According to r²SCAN+rVV10, monoclinic Ga1 N4 Sb1 Zn2 (Pc, no. 7) has a net magnetization of 0.00 μB/atom.

At the r²SCAN+U+rVV10 level, Ni2PdSnO5 (C2/c) shows a largest local moment of 1.63 Bohr magnetons, a magnetization of 0.00 T, an absolute value of the spin polarization at EF of 0.00 % and an energy gain of the FM state over the most stable alternative spin configuration of -21 meV per magnetic atom.

At the r²SCAN+rVV10 level, TlOsO3 (R-3) shows a m_net per magnetic atom (spins free to rotate) of 0.00 Bohr magnetons.

At the r²SCAN level, Ca2OSe (Cmcm) shows a volume per atom of 21.0 Å3/atom.

At the r²SCAN level, monoclinic O6 Rh3 Sc1 (Pc, no. 7) shows a ΔHf of -1.61 eV atom⁻¹.

At the r²SCAN+U level, monoclinic Ba1 Fe1 K1 Mn1 O9 P1 V1 (C2/m, no. 12) shows a largest local moment of 4.00 Bohr magnetons, a magnetization of 0.00 T and an energy gain of the FM state over the most stable alternative spin configuration of -61.4 meV per magnetic atom.

According to r²SCAN, tetragonal Cr1 O7 Ta2 (I-4m2, no. 119) has a volume per atom of 12.8 Å3/atom.

At the PET-MAD, on structures that it relaxed and DFT didn't level, a (0001)-oriented hexagonal close-packed ruthenium metal surface (remark: on (0001), with the saddle 0.22 eV below the gas) shows a dissociative adsorption barrier of gas-phase H2 (MLIP, on MLIP-relaxed structures) of 0.00 eV.

According to r²SCAN, tetragonal strontium iron arsenide (I4/mmm, no. 139) has a net magnetization of 0.00 μB/atom.

According to r²SCAN, the (120) surface of perovskite NaSbO3 (Pnma) has an E_surf of 1.43 J/m2.

At the r²SCAN+U level, tetragonal Cu2 Mn1 O4 Si1 (I-42m, no. 121) shows a calculated minimum direct band gap of 0.65 eV.

At the r²SCAN level, monoclinic Gd1 Ir1 O3 (P2_1/c, no. 14) shows a volume per atom of 13.0 Å3/atom.

According to r²SCAN+U+rVV10, trigonal F7 Si1 V1 (P-3, no. 147) has a ΔHf of -3.22 eV atom⁻¹.

According to r²SCAN+rVV10, orthorhombic La1 Lu1 Te3 (Fddd, no. 70) has a calculated density of 6.42 g/cm3, an energy relative to competing phases of 82 meV per atom and a cohesion energy of 4.91 eV atom⁻¹.

According to r²SCAN+rVV10, trigonal As2 Mg1 O6 (P-31m, no. 162) has a ΔHf of -1.84 eV atom⁻¹.

At the r²SCAN level, W2SiO6 (P21/c) shows a calculated density of 7.82 g/cm3, an energy relative to competing phases of 80 meV per atom, a cohesion energy of 6.51 eV atom⁻¹ and a DOS at the Fermi level of 0.06 per eV per atom.